Q: What does r2SCAN give for Rb4Se3S [P3m1, No. 156]?
A: The atomic volume is 37.3 Å³ per atom.

Q: What does r2SCAN give for V3Mo2Pd [P4/mmm, No. 123]?
A: The atomic volume is 14.3 Å³ per atom.

Task: estimate the r2SCAN+SOC result for ZrTiAs [I4/mmm, No. 139] (15 GPa).
Answer: atomic volume 16.2 Å³ per atom

Q: What does LAK give for InAlGaAs2P [Cm, No. 8]?
A: The average electron effective mass is 0.18 mₑ.

Task: estimate the TASK result for InPO4 (indium orthophosphate) [I4_1/amd, No. 141].
Answer: harmonic mean of the directional hole effective masses 6.242 mₑ

Q: What does r2SCAN give for KICl2 (potassium iododichloride) [R-3m, No. 166]?
A: The harmonic mean of the directional hole effective masses is 1.359 mₑ.

Q: What does LDA give for double perovskite strontium aluminum tantalate?
A: The formation energy per atom is -3.53 eV/atom.

Task: estimate the PBEsol result for CdZn3S3Se [R3m, No. 160].
Answer: average electron effective mass 0.13 mₑ

Task: estimate the LDA result for CuInPd [P2_1/m, No. 11] (remark: doubtful: it includes the strain energy of another functional's geometry).
Answer: formation energy per atom -0.30 eV/atom

Q: What does r2SCAN give for CdZnS2 [P3m1, No. 156] (-1% (0001) biaxial strain)?
A: The computed energy band gap is 1.85 eV.

Q: What does LDA give for In2Al2N3As [Pmm2, No. 25] (remark: doubtful: it includes the strain energy of another functional's geometry)?
A: The formation energy per atom is -0.57 eV/atom.

Q: What does HSE06 give for YAlCO [P6_3mc, No. 186]?
A: The computed energy band gap is 2.20 eV.

Task: estimate the PET-MAD-S 1.6 (machine-learned potential) result for InGa2NPAs [P1, No. 1].
Answer: B_0 87 GPa

Task: estimate the PBEsol result for InGa2AlP4 [R3m, No. 160] (in the InGa2AlAs4 lattice).
Answer: computed energy band gap 0.47 eV

Q: What does optB88-vdW give for Y4O [Pm-3m, No. 221]?
A: The atomic volume is 23.9 Å³ per atom.

Q: What does PET-MAD-S 1.6 (machine-learned potential) give for CsNaAg2Se2 [P-3m1] (remark: without LO-TO splitting)?
A: The highest optical phonon frequency at Γ is 162 cm⁻¹.